Crystal  Space group  Case  Functional  Remark  Result
Sn$_4$Ge$_3$C  P$\bar{4}$3m  -  DFT-PBE  -  heat of formation 0.35 eV atom⁻¹
NbCoCu  Imma  -1.6% biaxial strain in the (001) plane  DFT-r2SCAN  -  density of states within about 0.2 eV of the Fermi energy 0.931 states/eV per atom; electron spin polarization in an energy window around E$_F$ 11.61 %; maximum local spin moment 1.405 μ_B
Sn$_2$Si$_2$Ge$_3$C  Fmm2  -  rev-vdW-DF2  doubtful: it includes the strain energy of another functional's geometry  heat of formation 0.25 eV atom⁻¹
Cs$_3$CuS  P6$_3$/mmc  -  DFT-r2SCAN  -  density 3.062 g/cm^3; nearest-neighbor distance averaged over all atoms 3.468 Å; a-axis lattice constant 8.494 Å; c-axis lattice parameter 8.583 Å; mean Cu-site bond distance (CN = 6) 4.247 Å